Simulation summary

Calculations on I in place of one Si atom 5.0 Å below the Ni/Si-terminated NiSi(010) surface (axes b < a < c) with rev-vdW-DF2 yield a height h of I above the top atoms of the bare surface of -4.85 Å, an off-site displacement of I of 0.16 Å, an I–Ni nearest-neighbour distance of 2.42 Å, an I–Si nearest-neighbour distance of 2.92 Å, a net charge on iodine (Bader partitioning) of 0.04 e and a maximum relaxation distance of any host atom of 0.33 Å. Calculations on I in place of one N atom 4.3 Å below the TiN(100) surface with rev-vdW-DF2 (remark: run without spin, though it may be magnetic) yield a height h of I above the top atoms of the bare surface of -4.04 Å, an off-site displacement of I of 0.26 Å, an I–Ti nearest-neighbour distance of 2.41 Å, an I–N nearest-neighbour distance of 2.94 Å, a net charge on iodine (Bader partitioning) of -0.49 e and a maximum relaxation distance of any host atom of 0.61 Å. Calculations on the γ-TiAl(110) slab with one I-for-Al substitution 2.7 Å from its Al-terminated surface (indices of the four-atom cell) with rev-vdW-DF2 yield a height h of I above the top atoms of the bare surface of -2.66 Å, an off-site displacement of I of 0.07 Å, an I–Al nearest-neighbour distance of 2.86 Å, an I–Ti nearest-neighbour distance of 2.89 Å, a net charge on iodine (Bader partitioning) of -1.21 e and a maximum relaxation distance of any host atom of 0.20 Å. Calculations on I in place of one Nb atom 0.7 Å below the Si-terminated NbSi2(10-12) surface (I relaxes off the site) with rev-vdW-DF2 (remark: a host atom moved far off its site) yield a height h of I above the top atoms of the bare surface of 0.97 Å, an off-site displacement of I of 2.03 Å, an I–Si nearest-neighbour distance of 2.75 Å, an I–Nb nearest-neighbour distance of 2.99 Å, a net charge on iodine (Bader partitioning) of -0.34 e and a maximum relaxation distance of any host atom of 1.38 Å. With rev-vdW-DF2, we obtain for I in place of one Rh atom 2.2 Å below the stepped Rh(211) surface (remark: metastable, as a structure with a displaced host atom lies over 1 eV lower) a height h of I above the top atoms of the bare surface of -2.03 Å, an off-site displacement of I of 0.21 Å, an I–Rh nearest-neighbour distance of 2.60 Å, a net charge on iodine (Bader partitioning) of 0.41 e and a maximum relaxation distance of any host atom of 0.17 Å. With rev-vdW-DF2, we obtain for substitutional I at a site 4.6 Å below the Ru(10-10) surface a height h of I above the top atoms of the bare surface of -4.55 Å, an off-site displacement of I of 0.05 Å, an I–Ru nearest-neighbour distance of 2.72 Å, a net charge on iodine (Bader partitioning) of 0.12 e and a maximum relaxation distance of any host atom of 0.14 Å. With rev-vdW-DF2, we obtain for one I atom filling a single Ta vacancy 4.2 Å beneath the Si-terminated (10-12) facet of TaSi2 (remark: metastable, as a structure with a displaced host atom lies lower) a height h of I above the top atoms of the bare surface of -3.78 Å, an off-site displacement of I of 0.75 Å, an I–Si nearest-neighbour distance of 2.56 Å, an I–Ta nearest-neighbour distance of 2.75 Å, a net charge on iodine (Bader partitioning) of -0.38 e and a maximum relaxation distance of any host atom of 0.78 Å. Calculations on substitutional I at a site 4.7 Å below the Al(111) surface with rev-vdW-DF2 yield a height h of I above the top atoms of the bare surface of -4.53 Å, an off-site displacement of I of 0.17 Å, an I–Al nearest-neighbour distance of 2.96 Å, a net charge on iodine (Bader partitioning) of -1.05 e and a maximum relaxation distance of any host atom of 0.31 Å.